First-principles data

## Sc₂PSb in P6₃/mmc, hexagonal, using the Sc₂PBi cell parameters
r2SCAN results
elastic tensor component C33: 139.5 GPa
elastic tensor component C44: 64.59 GPa
Poisson's ratio (Hill): 0.238
longitudinal wave velocity of the polycrystalline aggregate: 5.587 km s⁻¹
shear sound speed (polycrystalline): 3.274 km s⁻¹
Debye characteristic temperature from elastic data: 382.1 K

## SrH₂S₂ in P-3m1, trigonal
vdW-DF results
elastic tensor component C33: 15.99 GPa
elastic tensor component C44: 7.81 GPa
Poisson's ratio (Hill): 0.306

## FeRh2Ga3 in P4/mmm, on the lattice of FeRh2Al3
PBEsol results
elastic tensor component C33: 346.2 GPa
elastic tensor component C44: 111.8 GPa
Poisson's ratio (Hill): 0.305
longitudinal wave velocity of the polycrystalline aggregate: 5.940 km s⁻¹
shear sound speed (polycrystalline): 3.148 km s⁻¹
Debye characteristic temperature from elastic data: 450.9 K

## Mg₂PdH₄ in I4/mmm, tetragonal
r2SCAN results
elastic tensor component C33: 184.1 GPa
elastic tensor component C44: 35.08 GPa
Poisson's ratio (Hill): 0.276
longitudinal wave velocity of the polycrystalline aggregate: 5.536 km s⁻¹
shear sound speed (polycrystalline): 3.080 km s⁻¹
Debye characteristic temperature from elastic data: 490.1 K

## Sc3Pd2Ga4 in P-6
PBEsol results
elastic tensor component C33: 121.0 GPa
elastic tensor component C44: 83.35 GPa
Poisson's ratio (Hill): 0.278
longitudinal wave velocity of the polycrystalline aggregate: 5.227 km s⁻¹
shear sound speed (polycrystalline): 2.898 km s⁻¹
Debye characteristic temperature from elastic data: 374.1 K

## TiNi₇ in P-6m2, hexagonal
r2SCAN results
remark: doubtful
elastic tensor component C33: 348.6 GPa
elastic tensor component C44: 61.20 GPa
Poisson's ratio (Hill): 0.342
longitudinal wave velocity of the polycrystalline aggregate: 5.981 km s⁻¹
shear sound speed (polycrystalline): 2.929 km s⁻¹
Debye characteristic temperature from elastic data: 440.8 K

## Ru5InAl4 in P4/mmm
PBEsol results
elastic tensor component C33: 311.6 GPa
elastic tensor component C44: 129.9 GPa
Poisson's ratio (Hill): 0.287
longitudinal wave velocity of the polycrystalline aggregate: 6.331 km s⁻¹
shear sound speed (polycrystalline): 3.459 km s⁻¹
Debye characteristic temperature from elastic data: 479.0 K

## AgInSe2 in P42/m
HSE06 results
elastic tensor component C33: 36.19 GPa
elastic tensor component C44: 1.09 GPa
Poisson's ratio (Hill): 0.242